First-principles data

[r²SCAN+rVV10] a free-standing (010) film of 6 cation layers cut from monoclinic (P21/c) Hf0.5Zr0.5O2, Hf and Zr in alternate planes, with 2 × (O replaced by NH) on each face per 27 Å² cell (remark: not checked against measurements): mean bond length of surface nitrogen with 4 cation neighbours = 2.17 Å, Bader partial charge averaged over surface nitrogen atoms bridging 4 cations = -1.71 e, average metal–NH₂ bond length of surface μ_2-NH₂ = 2.29 Å, average net charge from Bader analysis of surface NH₂ attached to 2 metal centers = -0.65 e, mean bond length of surface oxygen with 2 cation neighbours = 2.00 Å, Bader partial charge averaged over surface oxygen atoms bridging 2 cations = -1.28 e